DFT results

DFT (PBEsol) gives Ag5F4I (I4/m, No. 87) an enthalpy of formation of -0.75 eV per atom.
hybrid DFT (HSE06) predicts that Mg3Zn3S4Se2 (P3m1, No. 156) (+2% [1-100] uniaxial strain, lateral dimensions fixed) has a calculated E_g^dir of 2.956 eV, an orientationally averaged effective hole mass (harmonic average) of 0.516 m0, a strain-induced change in total energy of 2.441 meV atom⁻¹ and a tension-positive uniaxial stress of 1.854 GPa.
PET-OMat-S (machine-learned potential) gives Pb2Si11C (Imm2, No. 44) a volume per atom of 21.1 Å³/atom.
DFT (PBEsol) gives SrWO4 (P2/c, No. 13) (uniaxial [001] strain of +1.5%) a volume per atom of 13.9 Å³/atom.
CHGNet 0.3.0 (machine-learned potential) predicts that CrPd6In (P4/mmm) (+0.5% uniaxial strain along [100]) has a volume per atom of 15.7 Å³/atom.
hybrid DFT (HSE06) gives Ba3GeS4 (P4/mmm) a calculated E_g^dir of 1.957 eV.
DFT (PBEsol) predicts that FePt2Pd6 (C2/m, No. 12) (sheared by +3% between the [001] and [010] axes) has a density of states within about 0.2 eV of the Fermi energy of 1.095 states/eV per atom, a spin polarisation in the vicinity of the Fermi level of -8.03 %, a maximum local spin moment of 3.336 μB, a strain-induced change in total energy of 4.217 meV atom⁻¹ and a shear stress σ_s of 3.136 GPa.
DFT (r2SCAN) gives BaAg2PbSi (I4mm, No. 107) a ρ_calc of 7.771 g cm⁻³, an average nearest-neighbor distance of 2.831 Å, a lattice parameter a of 4.722 Å, a unit-cell edge length c of 11.28 Å and an average of the 5 shortest interatomic distances from the Pb site of 2.895 Å.